DFT results

[rVV10] 2H-tungsten(IV) sulfide [P63/mmc], tungsten-site tellurium, 1 out of 8: substitution energy = 5.93 eV
[optPBE-vdW] monoclinic Fe4 Mn2 Ni5 Pd1 [P2/m], neutral manganese antisite on the nickel site (next to 4 Fe, 4 Mn, 2 Ni and 2 Pd), 24-atom cell, μ_i = μ_i(pure element) (remark: doubtful: it includes the strain energy of another functional's geometry): ΔE_f = -0.09 eV
[DFT-LDA] hexagonal Al6 Ba5 [P-6m2], neutral barium interstitial, periodic cell with 33 atoms: average DOS within approximately ±0.4 eV of the Fermi level = 0.649 states/eV per atom
[DFT-LDA] triclinic Al1 Ga3 La3 [P-1], neutral lanthanum vacancy (next to 2 Al, 6 Ga and 4 La), periodic cell with 28 atoms: average DOS within approximately ±0.4 eV of the Fermi level = 0.700 states/eV per atom
[HSE] La5NiTe2 [Pbam] (remark: doubtful: it includes the strain energy of another functional's geometry): formation energy from the elements = -0.97 eV per atom
[GGA-PBEsol] rhombohedral Ca1 Hf4 Sb8 Sr3 [R-3m]: average DOS within approximately ±0.4 eV of the Fermi level = 0.259 states/eV per atom, mixing energy relative to CaHfSb2 and SrHfSb2 in the R-3m structure = 4.028 meV per atom
[GGA-PBEsol] CaLa2Cu3 [P4/mmm], Sr substituting for La, 1 in 8: average DOS within approximately ±0.4 eV of the Fermi level = 0.806 states/eV per atom
[BLYP] TiPdSi [Pnma]: calculated gap between the highest occupied and lowest unoccupied levels = 0.000 eV
[GGA-PBEsol] rhombohedral Ca2 Pt1 Si1 [R3m]: average DOS within approximately ±0.4 eV of the Fermi level = 0.677 states/eV per atom
[r²SCAN] W3MoSe3Te5 [P3m1], V substituting for W (next to 6 Se), 1 in 9 (remark: doubtful): net magnetic moment of the simulation cell (spin only) = 0.239 μ_B, maximum local spin moment = 0.420 μ_B
[optB86b-vdW] cubic Cr4 Sc1 Ta1 [F-43m], neutral chromium vacancy, 24-atom cell, μ_i = μ_i(pure element) (remark: doubtful: it includes the strain energy of another functional's geometry): ΔE_f = 3.52 eV
[HSE] RuPt [P4/nmm], (110) surface, 3.8 Å film (remark: doubtful: it includes the strain energy of another functional's geometry): surface energy γ = 2.59 J/m²
[HSE] rhombohedral Ca2 Fe1 La1 O6 [R-3], neutral hydrogen interstitial, 40-atom cell, μ_i = μ_i(pure element) (remark: not the ground state; doubtful: it includes the strain energy of another functional's geometry): ΔE_f = -1.50 eV
[r²SCAN] PdSnSe2 [R-3m], (11-20) surface, 3.9 Å film: nearest-neighbor distance averaged over all atoms = 2.524 Å, separation of the film's two opposite outermost atomic planes = 2.538 Å, smallest interatomic separation = 2.479 Å
[GGA-PBEsol] monoclinic As3 In6 P2 Sb1 [P2/m], (110) surface, 3.4 Å thick: ionization energy = 4.61 eV
[HSE] monoclinic lanthanum diselenide [P21/c], (001) surface, 12.6 Å thick: electron affinity χ = 3.40 eV
[DSH] monoclinic Ga4 S3 Te1 [Cm], sulfur-site selenium (site 1 of 3), 1 out of 12: calculated largest E_g near the Fermi energy = 2.372 eV, calculated gap between the highest occupied and lowest unoccupied levels = 2.372 eV
[PET-OMat-S (machine-learned potential)] Ni3PdCu8Si4 [Immm]: V/N = 11.9 Å³ per atom
[PET-OMat-S (machine-learned potential)] tetragonal Ag4 Au1 [I4/mmm], (110) surface, 6.1 Å thick: surface energy γ = 0.82 J/m²
[GGA-PBEsol] RbLiCl2 [P4/nmm], (100) surface, 11.8 Å film: surface energy γ = 0.20 J/m²
[GGA-PBEsol] La3Zn2Ga [Cmmm]: lowest zone-center optical phonon frequency (negative if imaginary) = 20.52 cm⁻¹
[MS0] CuGa2AsTe2 [I-4m2], (100) surface, 6.2 Å film (remark: doubtful): vacuum work function = 4.62 eV
[MACE-MPA-0 (machine-learned potential)] scandium orthoaluminate perovskite [Pnma], aluminum-site hafnium, 1 out of 8: substitution energy = -0.91 eV
[r²SCAN] ZnAl6SnN8 [P-42m]: length of lattice vector a = 4.487 Å, unit-cell parameter c = 8.859 Å
[GGA-PBEsol] MgLa2MoO6 [R-3], Hf substituting for La, 1 in 6: average DOS within approximately ±0.4 eV of the Fermi level = 0.287 states/eV per atom, degree of spin polarisation around E_F = 94.61 %, net magnetic moment of the simulation cell (spin only) = 7 μ_B, maximum local spin moment = 1.692 μ_B
[r²SCAN] hexagonal Al5 Mo1 [P6322], molybdenum-site tin, 1 out of 8: average DOS within approximately ±0.4 eV of the Fermi level = 0.302 states/eV per atom
[BEEF-vdW] tetragonal Mo1 Rh9 Ti2 [P4/mmm], neutral rhodium vacancy (site 3 of 4), periodic cell with 48 atoms: average DOS within approximately ±0.4 eV of the Fermi level = 0.794 states/eV per atom
[GGA-PBEsol] monoclinic Ag1 Bi1 Se3 Sr1 [P21/m], (010) surface, 4.2 Å thick: calculated E_g = 1.51 eV
[HSE] hexagonal Fe1 Pt5 [P-62m], (10-10) surface, 12.4 Å thick: average DOS within approximately ±0.2 eV of the Fermi level = 0.474 states/eV per atom, degree of spin polarisation around E_F = -42.71 %, maximum local spin moment = 3.820 μ_B
[GGA-PBEsol] bcc vanadium metal, substitutional lutetium impurity, 1 out of 32: average DOS within approximately ±0.4 eV of the Fermi level = 1.593 states/eV per atom
[r²SCAN] tetragonal Al1 Ga2 P1 Sb2 [I-4m2], neutral gallium antisite on the antimony site, periodic cell with 30 atoms: average outward displacement of the defect's nearest neighbors = -0.148 Å, maximum host-atom displacement Δr_max = 0.305 Å
[GGA-PBEsol] CsCuBi2S4 [Cmcm], Cl substituting for S (next to 2 Cu), 12.5% Cl (remark: doubtful): net magnetic moment of the simulation cell (spin only) = 0.062 μ_B, maximum local spin moment = 0.012 μ_B